{"formula": "CuCl2 (001)", "case": "reaction Cu(C2H5)2* → Cu vacancy + Cu(C2H5)2(g) at a top Cu atom (originally bonded to 4 Cl), in-plane supercell area: 1.67 nm2", "xc": "HSE06-D3(BJ)//r2SCAN+rVV10", "remark": "not checked against measurements; a lower magnetic state may exist; a state may be metastable; an electron also moves, which the equation doesn't show; its electronic state is in doubt", "desorption energy of the etch product [eV]": 3.13}
{"formula": "TiCl3⁺ + OH + 2e⁻ channel in electron ionization of gas-phase TiCl3(OH)", "xc": "r2SCAN-D4//ωB97X-D3(BJ)", "remark": "not checked against measurements", "thermochemical threshold energy at 0 K [eV]": 13.24}
{"formula": "gaseous diethoxy(methyl)silane (SiHMe(OEt)2)", "case": "C atom (bonded to 3 H and Si), gas phase, single molecule", "xc": "r2SCAN ΔSCF on r2SCAN+rVV10 geometries", "core-level C 1s binding energy (from the vacuum level, calibrated to one measured line) [eV]": 290.02, "core-level C 1s binding-energy shift (relative to C bonded to 4 H in gaseous CH4) [eV]": -0.82, "initial-state part of the C 1s shift (relative to C bonded to 4 H in gaseous CH4) [eV]": -0.04, "final-state (screening) part of the C 1s shift (relative to C bonded to 4 H in gaseous CH4) [eV]": -0.78}
{"formula": "Si at the Σ19 (116)[1-10] STGB in bcc Mo", "case": "Γ = 1/0.61 atoms/nm²", "xc": "r2SCAN", "remark": "not checked against measurements", "free-surface segregation energy from a substitutional site in bulk Mo (negative if bound) (solute at its most stable site on either fracture surface) [eV]": -1.74}
{"formula": "In-Ga-Zn oxide (amorphous, 5:1:6 metal atomic ratio)", "case": "O atom (bonded to 1 In, 1 Ga and 1 Zn; to 2 In, 1 Ga and 1 Zn without the defect; 2.53 Å from the defect) at an O vacancy (charge 0; the missing O was bonded to 2 In and 1 Ga; nearest metals Ga at 1.5 Å, In at 1.8 Å, Zn at 3.2 Å, In at 3.3 Å and Zn at 3.4 Å)", "xc": "r2SCAN", "remark": "such values missed their lab check; a learned potential made the glass; includes a lasting rearrangement of the glass", "quadrupole coupling C_Q of ¹⁷O [MHz]": 4.63, "field-gradient asymmetry η": 0.35}
{"formula": "formation of AlBr* and N(CH3)2* from Al(N(CH3)2)Br* on the Al3Ta(110) surface terminated by aluminum", "xc": "r2SCAN+rVV10//rev-vdW-DF2", "remark": "this method puts whole depositions too far uphill; the surface itself rearranges", "reaction energy (each species adsorbed separately) [eV]": 0.82}
{"formula": "low-density non-crystalline InGaZnO4 (mass density 5.53 g/cm³)", "case": "O atom (bonded to 1 Ga and 3 Zn; 3.64 Å from the defect) at an O vacancy holding two H (charge +2; as one H on metal and a hydroxyl; the missing O was bonded to 1 Ga and 2 Zn; nearest metals Ga at 2.1 Å, Zn at 2.2 Å, Zn at 2.5 Å, Zn at 3.3 Å and Ga at 3.9 Å)", "xc": "LAK on r2SCAN geometries", "remark": "such values missed their lab check; a learned potential made the glass", "quadrupole coupling C_Q of ¹⁷O [MHz]": 1.84}
{"formula": "gaseous IrO2H", "case": "name: hydridodioxoiridium", "xc": "ωB97M-V//ωB97X-D3(BJ)", "change in the cation's energy on relaxing from the neutral's geometry [eV]": -0.27, "change in the anion's energy on relaxing from the neutral's geometry [eV]": -0.39}
{"formula": "amorphous In-Ga-Zn oxide (In:Ga:Zn = 10:1:1)", "case": "O atom (bonded to 3 In and 1 Ga; 3.17 Å from the defect) at an O vacancy (charge 0; the missing O was bonded to 4 In; nearest metals In at 1.7 Å, In at 2.3 Å, In at 2.6 Å, In at 2.7 Å and Ga at 3.4 Å)", "xc": "HSE06 on r2SCAN geometries", "remark": "such values missed their lab check; a learned potential made the glass; it may ionize in a larger cell", "quadrupole coupling C_Q of ¹⁷O [MHz]": 2.36}
{"formula": "gaseous IrH(NH2)Cl3", "xc": "ωB97X-D3(BJ)", "remark": "a ground state's spin is unsure", "dipole moment [D]": 3.46}
{"formula": "gaseous TaCl2Br3", "case": "name: tribromodichlorotantalum", "xc": "ωB97X-D3(BJ)", "smallest Br-Ta-Cl angle [degrees]": 90, "largest Br-Ta-Cl angle [degrees]": 180, "Cl-Ta-Cl angle [degrees]": 90}
{"formula": "SiO2 glass of ordinary density modelled by the bond-switching method", "case": "one CH4 molecule", "xc": "rev-vdW-DF2 on r2SCAN+rVV10 geometries", "remark": "not checked against measurements; the glass is a bond-switching model", "barrier to permeation (highest point of the easiest path through the glass, relative to the free gas, median over 5 cells) [eV]": 1.44, "barrier to diffusion (highest point of the easiest path through the glass, relative to the lowest site, median over 5 cells) [eV]": 1.67}
{"formula": "reaction Ti(Cp)* → Ti(cyclo[CCHCHCHCH])* + H* on Al-terminated Al3Ti(110)", "xc": "rev-vdW-DF2", "remark": "this method missed its lab check", "activation barrier from the adsorbed reactant [eV]": 1.70}
{"formula": "single gas-phase pair of neutral Re and Pb atoms", "case": "zero of energy at infinitely separated atoms, lowest electronic state obtained", "xc": "scalar-relativistic CCSD(T)", "remark": "not checked against measurements; lacks spin-orbit coupling, which matters here", "interaction energy (2.2 Å apart) [eV]": 0.044, "interaction energy (2.4 Å apart) [eV]": -1.288}
{"formula": "zincite (zinc monoxide)", "case": "pair made of tin on the zinc site and a vacant zinc site, charge +1, spin 1/2, about C1 symmetry, nucleus: Sn with 5 O at 1.92 to 2.28 Å, part of the defect, 4.41 Å from the atom with the most spin", "xc": "PBEsol on HSE06 geometries", "remark": "the isotropic part lacks core polarization", "isotropic ¹¹⁹Sn hyperfine coupling a [MHz]": 6.50, "axial ¹¹⁹Sn hyperfine coupling b (A∥ = a + 2b) [MHz]": -0.13}
{"formula": "a-HfO2-coated a-InGa3Zn2O8", "case": "O atom (bonded to 3 Hf at 2.01 to 2.16 Å; 5.9 Å into the amorphous HfO2 from the interface) in a stack", "xc": "r2SCAN ΔSCF on HSE06 geometries", "remark": "atoms' shifts narrowly missed their lab check; one small model of the interface; includes this model's interface dipole", "core-level O 1s binding-energy shift (relative to the mean line inside the amorphous InGa3Zn2O8) [eV]": -0.47}
{"formula": "gas-phase reaction InMe2(tBu) → InHMe2 + Me2C=CH2", "xc": "PBE0-D3(BJ)", "remark": "not checked against measurements", "activation enthalpy at 298 K (one step) [kJ/mol]": 147.6, "activation entropy at 298 K and 1 bar (one step) [J/(mol K)]": -32}
{"formula": "amorphous In-Zn oxide (In:Zn = 2:1)", "case": "In atom (bonded to 6 O; 3.28 Å from the defect) at interstitial H (charge +1; as a hydroxyl; nearest metals In at 2.4 Å, In at 2.7 Å, In at 2.8 Å, In at 2.9 Å and In at 3.3 Å)", "xc": "r2SCAN", "remark": "such values missed their lab check, which had only other elements; a learned potential made the glass; the sign means little, as η is near 1", "quadrupole coupling C_Q of ¹¹⁵In [MHz]": 172, "field-gradient asymmetry η": 0.98}
{"formula": "the gas-phase reaction CoBr2 + H2 → CoHBr + HBr", "xc": "PBE0-D3(BJ)", "remark": "not checked against measurements", "reaction enthalpy at 298 K [kJ/mol]": 155.1, "reaction entropy at 298 K and 1 bar [J/(mol K)]": 33}
{"formula": "gas-phase reaction BMe2Ph → BMe2 + Ph", "xc": "a collision-limit estimate on r2SCAN-D4//PBE0-D3(BJ)", "remark": "not checked against measurements", "log10 of an upper bound on the high-pressure rate constant in s⁻¹ (200 °C)": -29.7, "log10 of an upper bound on the high-pressure rate constant in s⁻¹ (300 °C)": -21.1, "log10 of an upper bound on the high-pressure rate constant in s⁻¹ (400 °C)": -15.0}
{"formula": "clean Ru(0001) surface", "case": "C atom (bonded to 2 H and 2 C; one of 2 alike) of intact adsorbed BuSH, surface coverage 0.99 nm⁻²", "xc": "r2SCAN on r2SCAN+rVV10 geometries", "remark": "at best metastable, as a reacted form is lower; the hole is probably overscreened in this small cell", "Bader charge of C (with the core hole, counting its charge) [e]": -1.07, "adsorbate's gain of Bader electrons with the core hole (which overstates the charge transfer)": 0.42}
{"formula": "diamond cubic elemental silicon", "sg": "Fd-3m", "case": "substitutional selenium atom, defect charge +1, spin moment 1 μB, 1×10²⁰ defects per cm³, phonon-electron scattering not included", "xc": "HSE06 (partly with r2SCAN force constants) + T-matrix and Boltzmann transport", "remark": "the same calculation in r2SCAN missed its lab check on dopants that give free carriers; leaves out scattering by the defect's spin or reorientation; from a small supercell, whose images affect the defect strongly", "lattice thermal conductivity at 200 K [W/(m K)]": 110, "lattice thermal conductivity at 400 K [W/(m K)]": 60.4, "lattice thermal conductivity at 600 K [W/(m K)]": 43.0}
{"formula": "HfZrO4", "sg": "Pc", "case": "Si on Hf's site next to a vacancy of O, polar orthorhombic phase, Hf and Zr in alternate (001) planes, charge -2, on the O site with 2 Hf at 2.04 to 2.13 Å and 1 Zr at 2.17 Å", "xc": "r2SCAN", "Bader charge of Hf (one atom 4.0 Å from the defect's centre) [e]": 2.65, "Bader charge of Zr (one atom 4.2 Å from the defect's centre) [e]": 2.65, "Bader charge of Hf (one atom 4.4 Å from the defect's centre) [e]": 2.64}
{"formula": "F-doped amorphous Ga-Zn-O (one F_O, Ga:Zn = 1:2)", "case": "fourfold O site in the pristine host, with Ga at 1.85 Å and Zn at 1.97, 2.02 and 2.12 Å", "xc": "r2SCAN", "remark": "a learned potential made the glass; not checked against measurements; one site in one model", "transition level below conduction band (+1/-1) [eV]": -0.45}